DFT results

We ran r2SCAN on HfIr2Ga [I4/mmm] (-1.6% biaxial strain in the (001) plane) and found that its strain normal to the (001) plane is 1.703 %.
We ran PBEsol on Mg4Se3Te [R3m] (remark: without LO-TO splitting) and found that its top optical phonon is 321 cm-1.